DFT results

| Formula | Symmetry | System | Functional | Calculated band gap [eV] |
|---|---|---|---|---|
| rhombohedral Ge1 Hf1 S2 | #166 | on the lattice of HfSnS2 | DFT-HSE06 | 0.0 |
| trigonal As3 Ga3 In1 P1 | #156 | - | revPBE0 | 1.5 |